First-principles data

| Compound | Space group | Case | Functional | Remark | Result |
|---|---|---|---|---|---|
| CH2* + O* → CH* + OH* step on the (111) surface of Ir | - | - | r2SCAN+rVV10//rev-vdW-DF2 | not checked against measurements | reaction energy at infinite separation of the adsorbed species -0.56 eV |
| cubic BAs | - | Ni interstitial (Ni_i), neutral defects at 1e20 cm⁻³ | r2SCAN + T-matrix and Boltzmann transport | this method missed its lab check; rough, as an atom is too loosely held to be harmonic | κL (300 K, massless defect, IFC perturbation only) 147 W/m-K |
| gas-phase protonolysis TS for SiCl(CH3)3 + HCOOH → Si(CH3)3(OCHO) + HCl | - | on the singlet surface | ωB97X-D3(BJ) | - | length of the forming H–Cl bond 1.85 Å; Mayer bond order (MBO) of the H–Cl bond being formed 0.27 |
| gas-phase ion-pair process e⁻ + Co(SiH3)(CO) → Co(CO)⁺ + SiH3⁻ + e⁻ | - | - | CCSD(T)//ωB97X-D3(BJ) | not checked against measurements | thermochemical threshold Eth(0 K) 8.23 eV |
| bare W(110) | - | surface W atom (bonded to H and 10 W, and to 2 C of the adsorbate; 0.1 Å above the adsorbate-free surface's top heavy atom) beside intact adsorbed acetylacetone (enol), coverage 0.88 per nm² | PBEsol ΔSCF on r2SCAN+rVV10 geometries | its lab check passed, but had no case like this | W 4f7/2 core-electron binding energy (CEBE) from EF on a scale anchored to one measured line 31.31 eV; W 4f7/2 binding energy shift relative to the substrate peak -0.08 eV |
| reaction GaBr3(C2H4)(g) + e⁻ → GaBr2(C2H4)⁻(g, weakly bound fragment complex) + Br(g) | - | - | r2SCAN-D4//ωB97X-D3(BJ) | not checked against measurements | thermochemical threshold Eth(0 K) 0.76 eV |
| TiSi | Pnma | Ti self-interstitial (Ti_i), with one silicon atom dislodged from its original site | RPBE + dilute-defect thermodynamics | not checked against measurements; it's magnetic in only some functionals | effective E_f of the defect in stoichiometric material at low T 5.54 eV |
| zinc-blende SiGe | - | Co interstitial (Co_i), atomically ordered alloy, net magnetization 2 μB/cell (q = +1), 3 μB/cell (q = 0) | HISS + one-dimensional multiphonon theory with HSE06 coupling | other routes probably dominate; such values missed their lab check badly, and real capture can be far faster | electron capture cross section by direct multiphonon emission at 300 K for the defect in charge state +1 1.2e-14 cm² |
| bare Ru(0001) | - | tetrakis(dimethylamido)hafnium adsorbed on a full inhibitor layer of 3-hexyne (bound by hexyne → C6H9* + ½ H2; 3.2 per nm²), less one molecule per cell,, 1.57 nm² cell | transition-state theory on r2SCAN+rVV10 | not checked against measurements; a better pose may have been missed; with estimated vibrations | log10 of the rate constant for non-dissociative desorption in s⁻¹ at 150 °C 12.1 |
| diamond cubic Si | Fd-3m | interstitial Mg, charge +2, no free-carrier scattering, 1e20 defects/cm³ | PBEsol (partly with r2SCAN force constants) + T-matrix and Boltzmann transport | the same calculation in r2SCAN missed its lab check on dopants that give free carriers | κL (300 K, massless defect, IFC perturbation only) 103 W/m-K |
| beta-Si3N4 (0001) surface, 6.0 NH2/nm² + 6.0 NH/nm² | - | reaction N-H* + ZrCl4 → N-ZrCl3* + HCl (first ligand exchange), A = 1.50 nm² per surface cell | ωB97M-V//r2SCAN+rVV10 | r2SCAN+rVV10 missed its lab check on barriers; a higher saddle may lie on the way | relative energy of the transition state (zero = separated reactants) -0.63 eV; Ea,rev (from an intermediate) 0.67 eV |
| monoclinic HfO2 | P21/c | Si on Hf's site next to a vacancy of Hf, charge -3, spin 1/2, about C1 symmetry | PBEsol on HSE06 geometries | - | total net spin on hafnium atoms -0.02 electrons; total net spin on oxygen atoms 1.02 electrons; total net spin on silicon atoms 0.00 electrons |
| subsurface F migration toward the (110) surface of Mo | - | 1.8 F atoms/nm², from its most stable site 2.15 to 4.3 Å deep to that on the surface | RPBE + harmonic transition-state theory on rescaled rev-vdW-DF2 geometries and vibrations | not checked against measurements | log10 of the rate coefficient in 1/s at 200 °C 4.0; log10 of the rate coefficient in 1/s at 300 °C 5.6; log10 of the rate coefficient in 1/s at 400 °C 6.7 |
| amorphous indium gallium oxide with an atomic In:Ga ratio of 1:5 | - | Ga atom (neighbours O at 1.82, 1.83, 1.85 and 1.92 Å; nearest metal Ga at 2.80 Å; 2.62 Å from the defect) at interstitial H (charge +1; as a hydroxyl; nearest metals Ga at 2.4 Å, Ga at 2.6 Å, In at 2.7 Å, Ga at 2.9 Å and Ga at 3.6 Å) | r2SCAN meta-GGA | not checked against measurements; a learned potential made the glass; without the cell's charged background, about 0.2 eV higher per unit of positive charge; with the core hole its sign may differ | Ga 1s BE shift (initial state only) vs. mean Ga BE of the defect-free film 0.17 eV; ΔEB(Ga 1s, initial state) with respect to the same site in the defect-free cell 0.28 eV |
| bare TiN(100) surface | - | reaction RuCp2 → C10H9Ru* + H* (by C-H scission, with the H going to the surface's N; RuCp2 = bis(cyclopentadienyl)ruthenium) at a full inhibitor layer of bis(dimethylamino)dimethylsilane (bound by SiMe2(NMe2)2 → SiC4H12N* + C2H6N*; 1.1 per nm²), less one molecule per cell,, A = 1.78 nm² per cell | rev-vdW-DF2//r2SCAN+rVV10 | not checked against measurements | ΔETS (vs. separated reactants) 0.29 eV; activation energy Ea referenced to the adsorbed state 0.98 eV; shift of the transition-state energy by the inhibitor, inhibited less uninhibited surface, each at its best site -0.13 eV; E(adsorbed products) − E(separated reactants) 0.04 eV |
| gaseous AlHCl2⁺ | - | doublet, cation of: dichlorohydridoaluminium | ωB97X-D3(BJ) | - | harmonic vibrational wavenumber (mode 1 of 6, in increasing order) 149 1/cm; harmonic vibrational wavenumber (mode 2 of 6, in increasing order) 162 1/cm; harmonic vibrational wavenumber (mode 3 of 6, in increasing order) 191 1/cm; harmonic vibrational wavenumber (mode 4 of 6, in increasing order) 436 1/cm; harmonic vibrational wavenumber (mode 5 of 6, in increasing order) 792 1/cm; harmonic vibrational wavenumber (mode 6 of 6, in increasing order) 918 1/cm |
| rutile GeO2 | P42/mnm | B on Ge's site | HSE06 hybrid DFT | this charge state isn't settled | r_min(B–O), charge state q = +3 1.41 Å; B off-site displacement, q = +3 0.84 Å; r_min(B–O), charge state q = +2 1.46 Å; B off-site displacement, q = +2 0.73 Å; r_min(B–O), charge state q = -1 1.41 Å; B off-site displacement, q = -1 0.95 Å |
| Ni3Si | Pm-3m | Si on Ni's site | LAK + defect scattering theory | not checked against measurements; may not be converged with the cell's size | residual resistivity per atomic percent in the dilute limit 43.4 μΩ cm per at.% |
| thermal ALD of MoSi2 on Si-terminated hexagonal MoSi2(10-11) from MoF5, then SiH4, then H2 | - | doses: 10 Pa for 2 s then 100 Pa for 10 s then 100 Pa for 10 s, with 5 s purges | a mean-field microkinetic model on RPBE//rev-vdW-DF2 (worse than guessing on published processes) | this model missed its lab check; some by-products' volatility is assumed; saturation is unsure, as dense layers rebuild the surface; a dose's limit may be the assumed depth at some temperatures | low-temperature edge of the ALD window for temperatures scanned from 50 to 400 °C 400 °C; upper temperature limit of the ALD window (scanned from 50 to 400 °C) 400 °C |
| an isolated pair of neutral He and O atoms | - | lowest electronic state found, relative to the separate atoms | scalar-relativistic PBE0 | not checked against measurements | interaction energy at a separation of 0.6 Å 17.31 eV; interaction energy at a separation of 0.7 Å 8.773 eV; interaction energy at a separation of 0.8 Å 5.014 eV; interaction energy at a separation of 0.9 Å 3.413 eV; interaction energy at a separation of 1 Å 2.765 eV; interaction energy at a separation of 1.1 Å 2.535 eV |
| ZnTe | F-43m | interstitial Ta, with the pure elements as reservoirs | r2SCAN+rVV10 with HSE06 band edges | a lower state may be missing; not checked against measurements | formation energy (EF = Eg/2) 4.07 eV; stable charge state q at midgap EF 2 e |
| alpha-quartz SiO2 | - | Ir interstitial (Ir_i), spin magnetic moments of 2 and 1 μB in charge states +1 and 0, respectively, metastable in charge state +1 | HSE06 + one-dimensional multiphonon theory | other routes probably dominate; depends on where the coupling is taken; such values missed their lab check badly, and real capture can be far faster | electron capture cross section by direct multiphonon emission at 300 K for the defect in charge state +1 7.4e-20 cm²; electron capture cross section by direct multiphonon emission at 150 K for the defect in charge state +1 7.8e-20 cm²; electron capture cross section by direct multiphonon emission at 450 K for the defect in charge state +1 1.1e-19 cm²; electron capture coefficient Cn at 300 K by direct multiphonon capture, initial charge state +1 1.2e-12 cm³/s; thermal activation energy of σn near 300 K, electron capture at q = +1 0.01 eV |
| polar orthorhombic (Pca21) HfO2 with Ba on 3.12% of the cation sites and compensating vacancies on 1.56% of the O sites | - | (001) layer biaxially strained by -2%, one Hf31BaO63 quasirandom cell, no configurational averaging | r2SCAN+rVV10 | - | mean Born dynamical charge of Ba 2.89 e; mean Born dynamical charge of Hf 5.19 e; mean Born dynamical charge of O -2.60 e |
| zinc-blende AlAs | F-43m | Ge substitutional on Al (Ge_Al), [defect] = 1×10²⁰ cm⁻³, q = +1, ignoring scattering from mobile carriers | HSE06 (partly with r2SCAN force constants) + T-matrix and Boltzmann transport | the same calculation in r2SCAN missed its lab check on dopants that give free carriers | phonon thermal conductivity at 300 K with the defect's mass mismatch but unchanged force constants 61.4 W/m-K |
| the gas-phase reaction HfCp2(OEt)2 → HfCp2(OEt) + OEt | - | - | r2SCAN-D4//PBE0-D3(BJ) | not checked against measurements | enthalpy of bond dissociation at 298 K 397.7 kJ mol⁻¹ |
| electron-impact ion-pair formation from gas-phase GeFI giving GeI⁺ and F⁻ | - | - | ωB97M-V//ωB97X-D3(BJ) | not checked against measurements | thermochemical threshold Eth(0 K) 9.14 eV |
| dangling bond on a Ge atom back-bonded to three Ge atoms, with H added, near the interface between HfO2 and Ge(001) | - | d = 0.4 Å into Ge, interface 1: upper Ge(001)/HfO2 | r2SCAN meta-GGA | one site in one model; this method missed its lab check | Ge-H bond distance, charge state 0 1.517 Å; harmonic Ge-H bond-stretching frequency, q = 0 2129 1/cm; anharmonic Ge–H stretching frequency, charge state 0 2022 1/cm; harmonic ω(Ge-D) at charge state 0 1516 1/cm; anharmonic Ge-D stretching frequency, charge state 0 1463 1/cm |
| gas-phase dissociative electron attachment e⁻ + HfCpF → HfCp + F⁻ | - | - | CCSD(T)//ωB97X-D3(BJ) | not checked against measurements; spin-contaminated | thermochemical threshold Eth(0 K) 3.45 eV |
| InN | P6_3mc | (0001) lamella of four cubic-stacked layers, both boundaries taken together, periodic images 57 Å apart | TASK on r2SCAN geometries | not checked against measurements | calculated bandgap narrowing 0.191 eV; valence band edge shift with respect to the perfect crystal 0.117 eV; CBM shift relative to the perfect crystal -0.074 eV |
| hole-induced peroxide defect (self-trapped holes, net charge +2) in amorphous In-Ga-Zn oxide of atomic ratio In:Ga:Zn = 4:1:1 | - | on atoms within a few Å of an O site at the top of the valence band, originally bonded to Zn at 2.01 Å, Zn at 2.02 Å, In at 2.13 Å, In at 2.27 Å | HISS | a learned potential made the glass; not checked against measurements, and a related check on crystals missed; a single hole may be bound too weakly; one site in one model | effective correlation energy U_eff -1.40 eV |
| amorphous In-Ga-Zn-O (In:Ga:Zn = 1:2:1) | - | O atom (bonded to 1 In and 2 Ga; 3.73 Å from the defect) at interstitial H (charge -1; as H on metal; nearest metals In at 1.8 Å, In at 2.6 Å, In at 3.2 Å, In at 3.4 Å and Ga at 3.4 Å) | LAK on r2SCAN geometries | such values missed their lab check; a learned potential made the glass; usually not the lowest form at this charge | C_Q(¹⁷O) 5.63 MHz |
| SiHCl3/freestanding 1L-MoS2 with V_S in the top S plane at a concentration of 1 per 16 sites of that plane | - | undissociated, 0.72 molecules/nm² | rev-vdW-DF2//r2SCAN+rVV10 | not checked against measurements | Ead (negative values indicate attraction to the surface) -0.40 eV |